Simulation summary

r2SCAN predicts that In on Si's site at the threading edge (a-type) dislocation in SiC (P63mc) (4H polytype, Burgers vector 1/3⟨11-20⟩, line along [0001], glide plane (1-100), lowest core structure found, one defect per 10.1 Å of line) (remark: this method missed its lab check in Si; may not be converged with the cell's size; a better reconstructed core would probably bind less) has an E_b to the dislocation (q = -1, E_b > 0 attractive) of 3.09 eV and an E_b to the dislocation (q = 0, E_b > 0 attractive) of 3.92 eV.